Calculations on Ta$_2$VTiO$_8$ [Imm2] with r²SCAN+rVV10 yield a density of states within about 0.4 eV of the Fermi level of 0.287 states/eV per atom, a spin polarisation near the Fermi level of 87.82 %, a largest spin moment on one atom of 1.935 μB and an energy of mixing from TiTaO4 and VTaO4 in the I41md structure of -9.114 meV/atom.
With PBEsol, we obtain for Bi$_2$Sc$_6$SbS$_3$ [C2/m] (+0.8% uniaxial deformation along [010]) a lowest optical phonon at the zone centre (negative if imaginary) of 70.11 cm⁻¹.
With r2SCAN, we obtain for Cu$_2$MgSiS$_4$ [Pmn2$_1$] a longest distance from S to its first shell of neighbours of 2.471 Å.
With HSE06, we obtain for W$_4$ZrSc [F-43m] (remark: without LO-TO splitting) a highest zone-center phonon frequency of 252 cm⁻¹.
With HSE06, we obtain for YZnMg [P-62m] a calculated band gap of 0.00 eV.
Calculations on ordered In$_{0.2}$Al$_{0.8}$As$_{0.4}$Sb$_{0.6}$ [Cm] (-2% uniaxial deformation along [010]) with PBEsol yield an energy relative to the unstrained cell of 2.828 meV/atom and a uniaxial stress, positive in tension of -1.672 GPa.
With HSE06, we obtain for scheelite-type lead(II) tungstate (input structure in space group I41/a) (remark: doubtful: it includes the strain energy of another functional's geometry) a formation energy of -1.88 eV per atom. Experimentally, it has a formation enthalpy of -1121 kJ/mol (298 K).
With HISS+SOC, we obtain for Ta$_2$P$_3$ [P-6m2] a calculated band gap of 0.00 eV.
Calculations on AlCsS$_2$ [C2/c] with MACE-MPA-0 (machine-learned potential) yield a volume of 32.3 Å³ per atom.
Calculations on stannous bromide (SnBr$_2$) [C2/m] (pressure: 4 GPa) with r²SCAN+rVV10 (remark: without LO-TO splitting) yield a highest zone-center phonon frequency of 174 cm⁻¹.
Calculations on Ti3HfIn2 [P4/mmm] with PET-MAD-S 1.6 (machine-learned potential) yield a volume of 19.5 Å³ per atom.
With r²SCAN+rVV10, we obtain for SnPb$_3$SeS$_3$ [Cm] a volume of 26.4 Å³ per atom.